Simulation summary

ordered In0.5Al0.5Se(11-20) surface (#160), 3.7 Å thick film by r2SCAN meta-GGA => electron affinity χ 4.62 eV
CdHg2S2Se(010) surface (#36), 10.9 Å thick film by HSE06 hybrid DFT => electron affinity χ 4.63 eV
Cd3ZnS3Se(010) surface (#8), 8.1 Å thick film by r2SCAN meta-GGA => electron affinity χ 3.97 eV
YWN3(001) surface (#63), 12.0 Å thick film by r2SCAN meta-GGA => electron affinity χ 4.80 eV
Sc2V2O7(010) surface (#12), 13.3 Å thick film by r2SCAN meta-GGA => electron affinity χ 3.34 eV
Hf2Pt2S3Se5 (#8), 2D form, 2-layer slab by optB88-vdW (remark: doubtful) => electron affinity χ 5.05 eV
KLi2As (Pmmn), (100) surface, 8.9 Å film by MS2 => electron affinity χ 2.35 eV
LiO(110) surface (#62), 7.9 Å thick film by DFT (PBEsol) => electron affinity χ 2.36 eV
Mg3N2(10-10) surface (#194), 9.0 Å thick film by DFT-LDA => electron affinity χ 3.27 eV
Ga5PAs2Sb2(100) surface (#119), 8.2 Å thick film by optB88-vdW => electron affinity χ 4.31 eV
Y2Cu2O5(010) surface (#12), 7.8 Å thick film by HSE06 hybrid DFT => electron affinity χ 4.22 eV
RbAuTe(11-20) surface (#194), 4.7 Å thick film by MGGAC => electron affinity χ 1.95 eV
BaH2TeO2F4(100) surface (#31), 12.3 Å thick film by HSE06 hybrid DFT => electron affinity χ 1.52 eV
NaRhS2 (P-3m1), (11-20) surface, 9.0 Å film by rSCAN => electron affinity χ 4.47 eV
Y2CF2 (P-3m1), (11-20) surface, 7.3 Å film by HSE03+SOC => electron affinity χ 1.61 eV
RbCa2Cl5(100) surface (#71), 4.2 Å thick film by HSE06 hybrid DFT => electron affinity χ 1.64 eV